Compound; Symmetry; System; Theory; Remark; Result; lab value
A-lanthanum(III) oxide; -; -; HSE06 hybrid DFT; -; calculated band gap 5.28 eV; band gap = 6.0 eV (indirect, approximate)
FeNi3Ga12; Amm2; -; r2SCAN meta-GGA; -; calculated band gap 0.00 eV; -
Mn5FeCo4; P4/mmm, #123; (110)-oriented surface, 5.9 Å thin film; r2SCAN meta-GGA; -; vacuum work function 4.42 eV; -
Au13Ag3; Amm2, #38; Cu replacing Ag (CuAg) (next to 2 Ag and 10 Au), site fraction 1/6; DFT-LDA; doubtful: it includes the strain energy of another functional's geometry; energy of substitution 0.26 eV; -
Ba2SrAg; R3m, #160; -; r2SCAN meta-GGA; -; density of electronic states g(E) within roughly 0.4 eV on either side of the Fermi level 1.177 states/eV per atom; -
Y3Au2Zn3; Cmcm, #63; -; PET-OMAD-S (machine-learned potential); without LO-TO splitting; highest Γ-point phonon frequency 199 cm⁻¹; -
LuVO3 perovskite; -; (100)-oriented surface, 5.5 Å thin film; DFT (PBEsol); -; vacuum work function 3.45 eV; -
Mg2Pd; I41/amd; neutral Mg vacancy (6-fold site), 48-atom cell, Mg-rich; optB88-vdW; doubtful: it includes the strain energy of another functional's geometry; defect formation enthalpy ΔH_f 1.29 eV; -
GaAlBAs3; Cm, #8; (010)-oriented surface, 7.5 Å thin film; sX-LDA; -; calculated smallest valence-to-conduction band gap at the same k-point 1.062 eV; -
La6AuAg2; P-3m1, #164; (10-11)-oriented surface, 8.5 Å thin film; HSE06 hybrid DFT; -; calculated band gap 0.00 eV; -
Zr3Au2Zn4; C2/m, #12; (001)-oriented surface, 14.0 Å thin film; optB88-vdW; -; vacuum work function 3.93 eV; -
2H-tungsten telluride; -; Sn replacing Te (SnTe), site fraction 1/16; DFT (PBEsol); doubtful; "net spin magnetisation per cell 0.187 μB; maximum local spin moment 0.039 μB"; -
Nb2GaC MAX phase; P63/mmc; Si substituting for Ga, 1 in 8; r2SCAN meta-GGA; -; "cell length a 3.143 Å; c-axis lattice parameter 13.45 Å; mean dopant–neighbour distance over the 12 closest atoms 2.957 Å; relative change in volume per atom -0.518 %"; -
Ta2NbCN2; Cm, #8; Hf replacing Ta (HfTa) (site 2 of 4), site fraction 1/12; MS-B86bl; -; density of electronic states g(E) within roughly 0.4 eV on either side of the Fermi level 0.419 states/eV per atom; -
CaRhGa3; I4mm, #107; neutral antisite Ga on the Rh sublattice (GaRh), 25-atom simulation cell; HSE06 hybrid DFT; -; density of electronic states g(E) within roughly 0.4 eV on either side of the Fermi level 0.363 states/eV per atom; -
Ag3CuI4; I-42m, #121; neutral Cu-site vacancy (VCu), pure-element reservoirs, 32-atom supercell; PET-OMAD-S (machine-learned potential); -; defect formation enthalpy ΔH_f -0.12 eV; -